gallium arsenide (space group F-43m, #216), ordered alloy with germanium at a site fraction x = 1/8 on the gallium sublattice, neutral Ga7GeAs8 cell of symmetry F-43m, in tension along [111], other stresses relaxed / r2SCAN / shortest Ga-As distance (among the unstrained crystal's neighbours, at the highest stress) 2.44 Å / longest Ga-As distance (among the unstrained crystal's neighbours, at the highest stress) 2.93 Å / shortest Ge-As distance (among the unstrained crystal's neighbours, at the highest stress) 2.5 Å / longest Ge-As distance (among the unstrained crystal's neighbours, at the highest stress) 2.95 Å